| Crystal | Case | Method | Remark | Result |
|---|---|---|---|---|
| (0001)-oriented wurtzite AlN between shorted (111)-oriented platinum electrodes | 8 cation planes thick, fcc Pt strained to fit the film, abrupt single-domain model, with 1/3 N removed and 1/3 O added for each outermost cation at its top interface | LDA on r2SCAN+rVV10 geometries | not checked against measurements; an electrode reconstructed | polarisation-induced change in mean electron barrier Δφn (both interfaces, up state minus down state) -0.33 eV; energy difference between polarization states (up minus down) 0.16 J/m2 |
| short-circuited Mo(110)/Pca2_1-Hf0.5Zr0.5O2(001)/Mo(110) heterostructure | 8 cation planes thick, ordered alloy, bcc Mo strained to the oxide's in-plane lattice, abrupt single-domain model, P relative to fluorite (cubic), top Mo electrode with its interface plane replaced by W | r2SCAN+rVV10 | not checked against measurements | polarisation-induced change in mean electron barrier Δφn (both interfaces, up state minus down state) 0.23 eV; energy difference between polarization states (up minus down) -0.23 J/m2; top-contact voltage for zero energy difference between opposite polarizations, to linear order 0.20 V |
| short-circuited Ru(0001)/Pca2_1-ZrO2(111)/Ru(0001) heterostructure | 6 cation planes thick, hcp Ru strained to fit the film, abrupt single-domain model, polarization counted from cubic fluorite, with 1/2 O removed and 1/2 N added for each outermost cation at its top interface | LDA on r2SCAN+rVV10 geometries | not checked against measurements | polarisation-induced change in mean electron barrier Δφn (both interfaces, up state minus down state) -0.16 eV; energy difference between polarization states (up minus down) -0.26 J/m2 |
| a shorted capacitor of polar (Pca21) Hf0.5Zr0.5O2 (001) on Ti-ended TiN(111) and under Ir(111) | 8 cation planes thick, ordered alloy, rock-salt TiN and fcc Ir strained to fit the film, abrupt single-domain model, polarization counted from cubic fluorite | TASK on r2SCAN+rVV10 geometries | not checked against measurements; the top electrode is strained by up to 6.9% | polarisation-induced change in mean electron barrier Δφn (both interfaces, up state minus down state) 0.87 eV |